SrYBS4 (P21/m), point defect Ge_B, 1/4 substitution by DFT-PBEsol -> substitution energy 1.95 eV
rock salt GaTe, point defect Au_Ga, 1/16 substitution by PET-OMAD-S (machine-learned potential) -> substitution energy 0.39 eV
ordered Zn0.25Cd0.75Se (P-43m), point defect In_Zn, 1/4 substitution by DFT-PBEsol -> substitution energy 0.87 eV
ordered NbAs0.5P0.5 (P1), point defect Ti_Nb (site 1 of 4), 1/12 substitution by DFT-r2SCAN (remark: doubtful) -> substitution energy -0.01 eV
ZrRh5Si (P4/mmm), point defect Pd_Rh (11-fold site), 1/20 substitution by PET-OMat-S (machine-learned potential) -> substitution energy -0.12 eV
Ti6Co5Cu (Immm), point defect Ga_Co (site 2 of 3), 1/10 substitution by DFT-r2SCAN -> substitution energy 0.06 eV
FeIr3 (Pm-3m), Bi substituting for Fe, 1 in 8 by DFT-PBEsol (remark: doubtful) -> substitution energy 2.91 eV
ZnInGeN3 (P21), Ga substituting for Ge, 1 in 6 by DFT (LDA) (remark: doubtful: it includes the strain energy of another functional's geometry) -> substitution energy 1.39 eV
Hf4C2AsTe (P-6m2), point defect Ti_Hf (site 1 of 2), 1/16 substitution by DFT-HSE06 -> substitution energy 0.37 eV
Ti3Se2 (I4/mmm), point defect P_Se, 1/10 substitution by HSE06+D3(BJ) (remark: doubtful: it includes the strain energy of another functional's geometry) -> substitution energy 0.77 eV
YRuSn3 (I4mm), Sc substituting for Y, 1 in 5 by DFT-r2SCAN -> substitution energy 1.18 eV
D03 Fe3Ga (Fm-3m), point defect Cu_Fe (next to 8 Fe), 1/24 substitution by PET-OMat-S (machine-learned potential) -> substitution energy 0.50 eV